Computed values

compound & symmetry & system & functional & remark & formation enthalpy [eV] \\
\hline
monoclinic ordered Hg$_{0.25}$Zn$_{0.75}$Te & Pm, no. 6 & neutral Te monovacancy (site 3 of 4), 32-atom cell, from the pure elements & HSE06 & doubtful: it includes the strain energy of another functional's geometry & 2.14 \\
PtSTe & P21/m & neutral Pt vacancy, 24-atom cell, from the pure elements & HSE06 & doubtful: it includes the strain energy of another functional's geometry & 2.62 \\